Computed values

AlPt2Ca2 (C2/c, No. 15) | r2SCAN meta-GGA | theoretical density 7.75 g/cm^3 | crystal binding energy relative to isolated atoms 4.91 eV per atom | DOS(E_F) 0.33 per eV per atom
CrMnF4 (I41md, No. 109) | r2SCAN+U | V/N 13.4 Å³ per atom